crystal; symmetry; system; functional; remark; E_surf [J/m²]
Ag1 Au4 Ni1; P4/mmm, No. 123; (101) facet, film thickness 11.1 Å; DFT-HSE06; doubtful: it includes the strain energy of another functional's geometry; 1.17
Co1 S3 V1; P2_1/m, No. 11; (100) facet, film thickness 11.6 Å; DFT-PBEsol; -; 0.94
Mg3 Rh4 Ti1; R-3m, No. 166; (11-20) facet, film thickness 6.5 Å; DFT-PBEsol; -; 1.88
Ag4 Au1 Pd1; C2/m, No. 12; (100) facet, film thickness 4.3 Å; r²SCAN+SOC; doubtful: it includes the strain energy of another functional's geometry; 1.12